DFT results

When the (11-20) surface of SiGe (P3m1) (7.9 Å film, hydrogen-capped) is calculated with SevenNet-0 (machine-learned potential), the surface energy relative to the bulk and H2 molecules is 0.124 J/m².